First-principles data

Formula; Case; Functional; Remark; Result
O on N's site with added H near the interface of Al2O3 on GaN(0001); 6.2 Å from the Al2O3/N-face GaN(000-1) interface (interface 2), on the GaN side; HISS; "one site in one model; a metastable level in HSE06; the passivant doesn't stay bonded at the defect; the same calculation in HSE06 missed its lab check"; "thermodynamic charge-state transition energy (+2/+1) from the valence band top of GaN 3.80 eV; thermodynamic charge-state transition energy (+1/0) from the valence band top of GaN 1.55 eV"
Ga_Si near the Si3N4/GaN polar-face interfaces; 5.0 Å into the amorphous Si3N4 from interface 2, the N face, (000-1), of GaN against Si3N4, at a site bonded to 4 N; HISS; "one site in one model; involves a charge at which the stack's own anions bond to each other; the same calculation in HSE06 missed its lab check"; thermodynamic charge-state transition energy (+1/0) from the valence band top of GaN 2.22 eV
near-interface Ga dangling bond (N3 backbonds) + OH, SiO2 on polar GaN; 0.7 Å from the SiO2/Ga-face GaN(0001) interface (interface 1), on the GaN side; HISS; "one site in one model; one charge is only metastable; a lower structure may be missing; the passivant also bonds to other atoms; its depth differs with its charge; the same calculation in HSE06 missed its lab check"; thermodynamic charge-state transition energy (+1/0) from the valence band top of GaN -0.34 eV